Computed values

* Ga at the Σ19 (116)[1-10] symmetric tilt grain boundary in bcc Mo, substituting for Mo 1.6 Å from the boundary plane, one solute atom per 0.61 nm²: r²SCAN (remark: this method missed its lab check) ΔE_seg (bulk Mo substitutional reference, negative = exothermic segregation) -0.40 eV
* Si_Al at the CSL interface between NiAl(110) and wurtzite AlN(000-1) with N termination of the AlN, 1 solute per 0.93 nm², 8:11 surface unit cell match, twist angle 12.4°, AlN strain 3.7% and -2.7%: GGA-PBEsol (remark: not checked against measurements; an idealized interface, with no sites tried inside the AlN) ΔE_seg for the lowest-energy segregation site, bulk NiAl substitutional reference (negative = attractive) -0.30 eV
* CH3Br on aluminum-terminated D0₂₃-structured ZrAl3(110): r2SCAN+rVV10//rev-vdW-DF2 (remark: the same calculation in rev-vdW-DF2 missed its lab check) Ead (negative = bound) -0.44 eV, formation energy relative to CH4(g), HBr(g) and H2(g) 0.41 eV
* regular Al-O bond near the interface of Al2O3-covered GaAs(001) (As-terminated), 2.7 Å into the amorphous Al2O3 from interface 1, the upper As-terminated (001) face of GaAs against Al2O3, total charge 0, reaction: Al-O + H2 → Al-H + H-O: r2SCAN+rVV10 (remark: one path at one site in one model; the bonds that change differ from those named; not checked against measurements) initial-state energy relative to the isolated neutral site and gas-phase H2 0.21 eV, transition-state energy relative to the isolated neutral site and gas-phase H2 1.28 eV, ΔEFS vs. neutral site + H2(g) 0.51 eV